Computed values

When thermal ALD of Ru on Ru(0001) from Ru(acac)2(CO)2, then H2O (doses: 10 Pa for 2 s then 100 Pa for 10 s, with 5 s purges, acac: acetylacetonate) is calculated with a mean-field microkinetic model on r²SCAN+rVV10//rev-vdW-DF2 (worse than guessing on published processes) (remark: this model missed its lab check; the model has no sink for the precursor's carbon, so any that stays limits growth), the lower bound of the atomic layer deposition temperature window, scanned over 50–400 °C is 300 °C.

When PtF6(g) + 3 H2(g) → Pt(s) + 6 HF(g) is calculated with RPBE//rev-vdW-DF2 (remark: this method missed its lab check, putting depositions too far uphill), the electronic reaction energy ΔEr is -8.58 eV, the Gibbs reaction energy at 200 °C, all gases at 1 bar each is -9.70 eV, the Gibbs reaction energy at 300 °C, all gases at 1 bar each is -10.02 eV and the Gibbs reaction energy at 400 °C, all gases at 1 bar each is -10.33 eV.

When the gas-phase dissociation Fe(C4H6) → Fe + 1,3-C4H6 (ligand: butadiene) is calculated with CCSD(T)//ωB97X-D3(BJ) (remark: not checked against measurements), the energy required to break the bond at T = 0 K is 0.92 eV.

When ruthenium impurity atoms dissolved in vanadium(III) nitride (P-6m2, hexagonal) (rich limits set by the pure elements or spontaneous vacancies, ignoring other compounds) is calculated with r²SCAN (remark: this method missed its lab check), the equilibrium activation energy Q for diffusion via V vacancies in the V-rich limit, measured from its lowest-energy site is 6.96 eV and the equilibrium activation energy Q for diffusion via V vacancies in the N-rich limit, measured from its lowest-energy site is 4.25 eV.

We ran HSE06 on threefold-coordinated Si atom bonded to two Si and one O, close to the Al2O3/Si(001) interface (0.6 Å into the Si from interface 1, the upper (001) face of Si against Al2O3) (remark: one site in one model; this method missed its lab check) and found that its isotropic 29Si hyperfine parameter at the most spin-polarized atom in charge state 0 is -462.4 MHz.

When the unimolecular decomposition of the free CdF cation to F + Cd⁺ is calculated with ωB97M-V//ωB97X-D3(BJ) (remark: not checked against measurements), the D(0 K) is 2.49 eV.

When CH2NH* → CH2* + NH* on Si-terminated RhSi(011) (MnP-type, b < a < c) is calculated with RPBE//rev-vdW-DF2 (remark: not checked against measurements), the reaction energy relative to isolated adsorbed species, without coadsorbate interactions is 0.70 eV.

When the initial uptake of bis(ethylcyclopentadienyl)ruthenium after the inhibitor trimethoxy(propyl)silane (100 Pa; a layer with a one-molecule gap in each cell wherever it stays) on bare Ru(0001) versus methylated amorphous SiO2 (SiOCH model) with 2.8 Si-CH3 per nm² and 1.4 OH per nm² (precursor at 10 Pa) is calculated with transition-state theory on rev-vdW-DF2//r²SCAN+rVV10 (no better than guessing on published processes) (remark: this method missed its lab check on sticking probabilities; first steps on ideal surfaces, not a film's selectivity; one patch of a glass that a learned potential made; the limits are for a further step that takes 1 s or no time; the slab may have a lower form; this approach missed its lab check on selectivity; uptake on SiOCH may be too high), the lower bound on the uptake rate on Ru(0001) relative to that on SiOCH at 150 °C, as log10 is 19.1 and the orders of magnitude by which uptake on Ru(0001) is faster than on SiOCH at 150 °C, upper limit is 22.0.

We ran LAK on r²SCAN geometries on an O atom (bonded to 2 In and 2 Zn; 2.97 Å from the defect) at an O vacancy holding one H (charge -1; as H on metal; the missing O was bonded to 1 In, 1 Ga and 1 Zn; nearest metals In at 1.8 Å, Zn at 1.9 Å, Ga at 2.1 Å, In at 2.7 Å and In at 3.5 Å) in amorphous form of InGaZnO4 (remark: such values missed their lab check; a learned potential made the glass; it may ionize in a larger cell; metals trap two of the electrons, and in HSE06 such forms are almost never as stable as charge +1) and found that its C_Q(¹⁷O) is -2.75 MHz.

When interstitial C near the interface of SiO2 on 4H-SiC(1-100) (5.7 Å into the amorphous SiO2 from interface 1, bonded to 1 O + 1 Si at charge +2, bonded to 1 O + 2 Si at charge -2) is calculated with HISS (remark: one site in one model; includes a wider rearrangement of the stack; the same calculation in HSE06 missed its lab check), the +2/0 trap level above the valence band edge of 4H-SiC is 0.67 eV.

We ran r²SCAN on an O atom (bonded to 3 In and 1 Ga; 2.73 Å from the defect) at interstitial H (charge +1; as a hydroxyl; nearest metals Ga at 2.3 Å, In at 2.4 Å, Ga at 2.5 Å, Ga at 2.8 Å and In at 3.0 Å) in amorphous 2:1:1 indium-gallium-zinc oxide (remark: not checked against measurements; a learned potential made the glass; without the cell's charged background, about 0.2 eV higher per unit of positive charge; with the core hole its sign may differ) and found that its initial-state chemical shift of the O 1s binding energy from its mean in the defect-free film is 0.50 eV and its O 1s BE shift (initial state only, same atom, defective minus pristine) is 0.27 eV.

We ran B2GP-PLYP-D3(BJ)//ωB97X-D3(BJ) on the gas-phase electron-impact dissociative ionization CO(OH)2 + e⁻ → O⁺ + C(OH)2 + 2e⁻ (parent molecule: carbonic acid) (remark: this method's mean absolute error is over its lab check's limit) and found that its thermochemical onset at 0 K is 20.34 eV.

When a-In-Ga-Zn-O (In:Ga:Zn = 1:3:2) containing an F_i defect (at a site where it rests at charge -1 as a fluoride ion, with F bonded to Zn at 1.97 Å, Zn at 2.03 Å, Zn at 2.15 Å, Fermi level at the conduction band minimum, against ½F2) is calculated with HSE06 (remark: a learned potential made the glass; not checked against measurements; one site in one model), the defect formation energy E^f[X^q] for q = -1 is -3.13 eV.

When the reaction GeH4 → GeH3* + H* on a-Al2O3 (7.2 OH/nm²) (1.11 nm² cell) is calculated with HSE06-D3(BJ)//r²SCAN+rVV10 (remark: r2SCAN+rVV10 missed its lab check on barriers; one patch of a glass that a learned potential made; the slab has a lower form), the apparent activation energy relative to the separated reactants is 0.94 eV.

When zinc blende AlN doped with 2.08% B on the cation sites (stress-free, one quasi-random Al47BN48 cell) is calculated with PBEsol (remark: not checked against measurements), the lattice constant a is 4.361 Å.

We ran HSE06 on r²SCAN geometries on an O atom (neighbours Zn at 2.03 Å (which has 4 O), In at 2.18 Å (5 O), In at 2.19 Å (5 O), In at 2.21 Å (5 O); 2.37 Å from the defect) at an O vacancy holding two H (charge +1; as two H on metals; the missing O was bonded to 3 In and 1 Zn; nearest metals In at 2.0 Å, Zn at 2.1 Å, In at 2.3 Å, In at 2.5 Å and Zn at 3.6 Å) in amorphous 2:1:2 indium-gallium-zinc oxide (remark: a learned potential made the glass; the structure isn't a minimum in HSE06; this form is never the stable one in HSE06) and found that its s-orbital spin population in the atom's PAW sphere is 0.004 electrons and its p component of the local spin magnetization in the PAW sphere is 0.080 electrons.